First-principles data

| formula | symmetry | system | method | remark | result |
|---|---|---|---|---|---|
| polar orthorhombic (Pca21) ZrO2 with Gd on 12.5% of the cation sites and compensating vacancies on 3.12% of the O sites | - | polar-phase (111) in-plane lattice, ε∥ = 0%, this phase in its lowest-energy epitaxial orientation, single quasirandom Zr28Gd4O62 supercell | r2SCAN+rVV10 | - | volume per cation site 35.00 Å³; mean in-plane stress (positive if tensile) 0.6 GPa |
| CH2CHCH adsorbed on Al/Rh-terminated RhAl(110) precovered with 5.9 Al(CH3) per nm² | - | 1.01 nm² cell | rev-vdW-DF2 | this method missed its lab check on clean surfaces; the layer rearranges into a higher form than its reference, and a lower one may exist; an adsorbed state may be short-lived | formation energy (against CH4(g) and H2(g)) 4.83 eV; change in adsorption energy from the clean surface (positive if weaker) 1.61 eV |
| amorphous Al2O3 film on amorphous InGaZnO4 | - | added N atom (bonded to 3 Al at 1.80 to 1.82 Å; 1.8 Å into the amorphous Al2O3 from the interface) at an O vacancy with added N (charge -1; 1.8 Å into the amorphous Al2O3 from the interface) in a stack | PBEsol ΔSCF on HSE06 geometries | atoms' shifts narrowly missed their lab check; one small model of the interface | core-level N 1s binding energy (on a scale that puts the mean O 1s line of the amorphous Al2O3 at 531 eV, calibrated to one measured line of each element) 395.62 eV |
| 4H-silicon carbide | P63mc | molybdenum-for-silicon substitution (MoSi), 4H polytype, charge -1, spin 3/2, on the quasi-cubic site of Si, about Cs symmetry, nucleus: Si with 4 C at 1.85 to 1.92 Å, 3.12 Å from the atom with the most spin | HSE06 | the isotropic part lacks core polarization | principal ²⁹Si hyperfine value (smallest in size) -14.9 MHz; principal ²⁹Si hyperfine value (middle in size) -15.7 MHz; principal ²⁹Si hyperfine value (largest in size) -17.5 MHz |
| ditantalum nitride (Ta2N) | P-3m1 | freestanding 1.17-nm-thick (01-11)-oriented thin film, 15-atomic-layer slab, Ta-terminated on both sides, unrelaxed spacing of 0.18 Å to the subsurface N layer | PBEsol + non-self-consistent spin-orbit coupling on rescaled r2SCAN geometries | - | density of states at the Fermi level 0.521 states/(eV atom) |
| a-BN (sp²) | - | reaction B-N + HBr → B-Br + H-N of one molecule with one B-N bond, local geometry of one bond selected for a low transition state: length 1.45 Å, B–N–B angles involving it 112° and 115°, 3 N nearest neighbours at the attacked B, 3 B at the leaving N | r2SCAN+rVV10 | this method missed its lab check on reaction energies; the glass is a bond-switching model; the molecule splits at another bond first; the attacked bond doesn't fully break | free energy of reaction (each gas at 1 bar, 25 °C) -0.32 eV; free energy of reaction (each gas at 1 bar, 400 °C) 0.29 eV; free energy of reaction (each gas at 1 bar, 900 °C) 1.07 eV |
| clean Mo(110) surface | - | band of the torsion of CH3 bonded to three Mo (mixed with the rock of CH3 bonded to three Mo; one mode per cell) at the reacting site after the step AlMe2(OiPr) → AlMe(OiPr)* + Me*, computational cell 1.1 nm² in area | rev-vdW-DF2 | such values missed their lab check in r2SCAN+rVV10; the product may have lower forms | harmonic wavenumber 440 cm-1 |
| a Si dangling bond (backed by two Si and one Ge) near the interface of SiO2 on Si0.75Ge0.25(110) strained to Si | - | 0.8 Å into the Si0.75Ge0.25 from interface 2, total charge 0, reaction: Si-H → bare Si + H in a nearby bond | r2SCAN + transition-state theory with a kT/h prefactor | one path at one site in one model; more than one step, with one saddle converged; the same calculation in HSE06 missed its lab check | log10 of the zero-point-corrected forward rate per second (at 125 °C) -19.2; log10 of the zero-point-corrected forward rate per second (at 400 °C) -5.9 |
| reaction Sc(acac)2* → Sc(CH3C(O)CHC(CH2)O)(acac)* + H* on Sc/Si-terminated ScSi(010) (axes c < a < b) | - | acac: acetylacetonate | RPBE//rev-vdW-DF2 | this method puts whole depositions too far uphill | reaction energy (each species adsorbed separately) -0.39 eV |
| elementary step *SiHBr2 → *SiBr2 + *H on tetragonal-phase MoSi2(110) with mixed Mo/Si termination | - | - | rev-vdW-DF2 | - | Si-H distance in the transition state (breaking bond) 2.10 Å; magnitude of the transition state's imaginary frequency (rigid slab) 878 cm-1; net Bader charge on the adsorbate in the transition state -0.93 e; zero-point correction to the forward barrier -0.08 eV |
| H3PO4-mediated Si–N bond cleavage in the Si(OH)3-NH2 cluster model of SiN_x in water | - | with 6 extra explicit water molecules and 1 M etchant, via an associative route | ωB97M-V/C-PCM//B3LYP-D4 | this method missed its lab check; ωB97M-V's Si-N barriers are far below those from measured etch rates | Gibbs energy barrier at 25 °C (largest rise from the reactants or any minimum reached first) 22.7 kJ/mol; log10 of the Eyring rate per bond in s⁻¹ (25 °C, 1 mol/L of etchant) 8.8 |
| crystalline ZnF2 | P42/mnm | etch reaction ZnF2(s) + 2 PMe3(g) → ZnF2(PMe3)2(g) | RPBE//r2SCAN+rVV10 | only r2SCAN+rVV10 has a lab check's verdict | overall reaction energy per atom removed 0.07 eV |
| 4-layer GaS slab in the AbbA/BccB/CbbC/BaaB stacking order | - | stacking listed bottom to top, anions in uppercase | LDA | not checked against measurements | lattice constant (fixed at the lone layer's) 3.532 Å; electrostatic potential step (vacuum above minus below) -46.1 mV; out-of-plane 2D polarization (positive upward) -0.408 pC/m |
| the product complex of the gas-phase abstraction Ti(CH3)Cl3 + CH3 → Ti(CH3)Cl2 + CH3Cl | - | doublet | PW6B95-D3(BJ)//ωB97X-D3(BJ) | not checked against measurements | enthalpy at 298 K relative to the separated reactants -4.2 kJ/mol |
| a-In-Zn-O (cation ratio In:Zn = 1:2) | - | Zn atom (neighbours O at 1.95, 1.96 and 2.03 Å; H at 1.60 Å; nearest metal Zn at 2.69 Å; 1.6 Å from the defect) at interstitial H (charge -1; as H on metal; nearest metals Zn at 1.6 Å, In at 1.8 Å, Zn at 2.4 Å, Zn at 2.9 Å and Zn at 3.1 Å) | r²SCAN | not checked against measurements; a learned potential made the glass; usually not the lowest form at this charge; without the cell's charged background, about 0.2 eV higher per unit of positive charge; with the core hole its sign may differ | initial-state Zn 1s binding-energy shift (relative to its element's mean in the defect-free film) 0.47 eV; initial-state Zn 1s binding-energy shift (relative to the same atom without the defect) -0.28 eV |
| amorphous InGaZnO_x (In/Ga/Zn molar ratio 3/2/1) | - | O atom (neighbours Zn at 1.90 Å (which has 4 O), Zn at 1.99 Å (4 O), In at 2.14 Å (6 O), In at 2.42 Å (6 O)), quenched sample no. 7, free of defects, convolved with a 1 eV broadening function, energies calibrated on the observed peak of ZnO | LAK with a full core hole on r2SCAN geometries | not checked against measurements; a learned potential made the glass | peak cross-section of the O K-edge absorption (1st of 3 peaks) 1.01 Mb; peak cross-section of the O K-edge absorption (2nd of 3 peaks) 0.65 Mb; peak cross-section of the O K-edge absorption (3rd of 3 peaks) 0.57 Mb |
| Rh | Fm-3m | cleavage through a sheet of Sb on Rh sites in the (111) plane, 4.0 Sb per nm² or 1 per 4 primitive cells of the plane, neutral cell, cut between atomic planes 2.19 Å apart, with Sb in the crystal before cleaving | r²SCAN | - | Bader charge of Sb 0.81 e; shortest Sb-Rh distance 2.687 Å; expansion normal to the sheet 0.14 Å |
| Al2O3 on a 4H-SiC(0001) substrate | - | O atom (bonded to 3 Al at 1.75 to 1.94 Å; 3.4 Å from the defect's centre; 5.0 Å into the amorphous Al2O3 from the interface at the C face (000-1) of 4H-SiC) at an O vacancy (charge 0; 5.3 Å into the amorphous Al2O3 from the interface at the C face (000-1) of 4H-SiC) in a stack | r2SCAN ΔSCF on HSE06 geometries | atoms' shifts narrowly missed their lab check; one small model of the interface | core-level O 1s binding-energy shift (relative to the mean line inside the amorphous Al2O3 without the defect) -0.79 eV |
| BaTiO3 | P4mm | tetragonal perovskite structure, in shear on (010) along [101], other stresses relaxed | r²SCAN | in r2SCAN the structure is unstable, or nearly so, even before it's strained; the structure may change to another form before the highest stress | volume change (at 15.8% shear strain) 6.6 %; volume change (at 17.5% shear strain) 8.1 %; volume change (at 19.2% shear strain) 10.0 %; volume change (at 21% shear strain) 11.6 %; volume change (at 24.5% shear strain) 14.2 %; volume change (at 28% shear strain) 16.1 % |
| van der Waals bilayer of WSSe in AbA BcB registry with the S sides of its two S-W-Se layers facing each other | - | εxx = εyy = -4%, atomic planes listed from the bottom, A/B/C for anions and a/b/c for cations | HSE06 on r2SCAN+rVV10 geometries | not checked against measurements | valence band maximum relative to the vacuum above (at Γ) -5.285 eV; share of the valence band maximum on layer 1 from the bottom 48 %; share of the valence band maximum on layer 2 from the bottom 52 %; conduction band minimum relative to the vacuum above (at 0.53 of the way from Γ to K) -3.315 eV; share of the conduction band minimum on layer 1 from the bottom 57 %; share of the conduction band minimum on layer 2 from the bottom 43 % |
| bare monoclinic HfO2(001) | - | Cl atom (bonded to Ta; Cl-Ta 2.33 Å) of intact adsorbed TaCl5, coverage 0.95 per nm² | r2SCAN ΔSCF on r2SCAN+rVV10 geometries | its lab check passed, but had no case like this; the surface is metastable, as it has a lower form; at best metastable, as a reacted form is lower | core-level Cl 2p3/2 binding energy (from the vacuum level of the adsorbate-free surface, calibrated to one measured line) 204.89 eV |
| reaction GeH4(g) + Si2Cl6(g) → GeH3SiCl3(g) + SiHCl3(g) | - | - | ωB97M-V//ωB97X-D3(BJ) | not checked against measurements | reaction enthalpy at 298 K -19.3 kJ/mol; Gibbs energy of reaction at 100 °C and 1 bar -33.0 kJ/mol; Gibbs energy of reaction at 200 °C and 1 bar -37.4 kJ/mol; Gibbs energy of reaction at 300 °C and 1 bar -42.0 kJ/mol; Gibbs energy of reaction at 400 °C and 1 bar -46.6 kJ/mol |
| orthorhombic Hf0.5Zr0.5O2 between TiN(111) electrodes with 5.6 more O per nm² | - | Ti atom (bonded to 2 N at 2.11 Å, 3 O at 2.15 to 2.25 Å and 1 Ti at 2.89 Å; 2.0 Å from the defect's centre; in the electrode's outer plane that the polarization points towards) at an N vacancy (1.1 Å into the electrode from the electrode's outer plane that the polarization points towards) in a stack | r²SCAN | one small model of the interface; the oxide has a head-to-head domain wall | Bader charge of Ti (ground state) 1.34 e |
| isolated rhodium adatom on a two-layer pseudomorphic rhodium film on the (111) surface of copper | - | - | r2SCAN+rVV10 | this method missed its lab check on metal adatoms; the adatom is partly embedded, or the surface buckles under it; the slab's magnetism may be an artefact; the added element's arrangement is assumed | adsorption energy from the free atom (negative if bound) -5.495 eV |
| the aqueous cleavage of the Si-N bond of Si(NHSiH3)F2-NHSiH3 (a cluster model of silicon nitride) by H2F3⁻ | - | 3 further explicit waters, etchant at 1 mol/L, associative path | ωB97M-V/SMD//B3LYP-D4 | this method missed its lab check | electronic energy of the third intermediate relative to the separated reactants (adduct) -116.2 kJ/mol; electronic energy of the fourth transition state relative to the separated reactants (2 H transfers) -109.6 kJ/mol; electronic energy of the fourth intermediate relative to the separated reactants (adduct) -175.5 kJ/mol; electronic energy of the product complex relative to the separated reactants -196.2 kJ/mol |
| clean Pt(111) surface | - | Cl atom (bonded to 3 Pt of the surface) of adsorbed atomic Cl, coverage 0.94 × 10¹⁴ cm⁻² | RPBE ΔSCF on r2SCAN+rVV10 geometries | - | core-level Cl 2p3/2 binding energy (from the Fermi level, calibrated to one measured line) 198.58 eV |
| gaseous RhH(PH2)Cp | - | - | ωB97X-D3(BJ) | - | dipole moment 1.73 D |
| SiHCl2 on Si-precovered (11.8 nm⁻²), Si-terminated TaSi2(10-12) | - | slab area 1.53 × 10⁻¹⁴ cm² per cell | RPBE//rev-vdW-DF2 | the same calculation in rev-vdW-DF2 missed its lab check on clean surfaces | formation energy (against HCl(g), SiH4(g) and H2(g)) -1.86 eV |
| missing As atom near the interface of a HfO2 film on GaAs(110) | - | IF 1, upper (110) GaAs face against HfO2, depth 0.9 Å in GaAs, NN: 3 Ga, 1 Hf | HSE06 | one site in one model | net spin moment (charge state 0) 1 μB; shortest distance across the vacancy, Ga-Ga (charge state 0) 2.59 Å; largest Hirshfeld spin of one atom, on Ga (charge state 0) 0.32 μB |
| isolated Cu adatom on Al(111) with 25% Ga in the top layer | - | - | transition-state theory on r2SCAN+rVV10 | not checked against measurements; the adatom is metastable, as it's lower once it enters or rearranges the surface; the added element's arrangement is assumed; only a scale, as the barrier is under 3 kT | rate per path of hopping in the easiest direction (250 °C) 2.8e+11 s⁻¹; rate per path of hopping in the easiest direction (400 °C) 4.7e+11 s⁻¹ |
| IGZO (InGaZnO4) | P2/m | interstitial hydrogen neighboring a nitrogen-for-oxygen substitution (H_{i}–N_{O}), with an ordered cation distribution, O site with local environment 2 Ga + 2 Zn, mean neighbour distance 2.03 Å, net spin moment 1 μB when the charge is +3 and 0 μB when it is +2, in a metastable geometry when it is +2 | DD-r2SCAN | one charge is never the lowest (negative U); the pair isn't bound at some charges; such values missed their lab check | emission width at 0 K (electron capture at charge +3) 0.52 eV |
| HZO (HfZrO4) | Pc | silicon-for-hafnium substitution neighboring a fluorine-for-oxygen substitution (SiHf–FO), polar orthorhombic phase, Hf and Zr in alternate (001) planes, charge 0, spin 1/2, on the O site with 2 Hf and 1 Zr at a mean 2.11 Å, about C1 symmetry, nucleus: Hf with 7 O at 2.03 to 2.26 Å, 3.39 Å from the atom with the most spin | HSE06 | this charge is never the stable one; the isotropic part lacks core polarization | principal ¹⁷⁷Hf hyperfine value (smallest in size) 14.6 MHz; principal ¹⁷⁷Hf hyperfine value (middle in size) 14.9 MHz; principal ¹⁷⁷Hf hyperfine value (largest in size) 17.9 MHz |